Within rev-vdW-DF2, NbMoSe4 (P-6m2) (-1.5% biaxial strain in the (0001) plane) is found to have a strain perpendicular to the (0001) plane of 0.684 %.
Within PBE, hexagonal RhCo (P-6m2, No. 187) ((0001) biaxial strain, ε = -2%) is found to have a strain perpendicular to the (0001) plane of 1.202 %.
rhombohedral Hf2Ta3C5 (R-3m, No. 166) ((0001) biaxial strain, ε = -1%) was studied in PBEsol, where its strain perpendicular to the (0001) plane equals 0.643 %.
trigonal Sn2S3Se (P3m1, No. 156) ((0001) biaxial strain, ε = +2%) was studied in PBE+D3(BJ), where its strain perpendicular to the (0001) plane equals -2.061 %.
Within PBE+D3(BJ), trigonal Bi6Te5Se (P3m1, No. 156) ((0001) biaxial strain, ε = -3%) is found to have a strain perpendicular to the (0001) plane of 3.538 %.
Within PBE, rhombohedral ScInN2 (R-3m, No. 166) ((0001) biaxial strain, ε = +1%) is found to have a strain perpendicular to the (0001) plane of -0.492 %.
MgS (P63mc) (+1.5% biaxial strain in the (0001) plane) was studied in PBEsol, where its strain perpendicular to the (0001) plane equals -1.333 %.
trigonal YLuO3 (P3m1, No. 156) ((0001) biaxial strain, ε = -3%) was studied in PBE, where its strain perpendicular to the (0001) plane equals 3.356 %.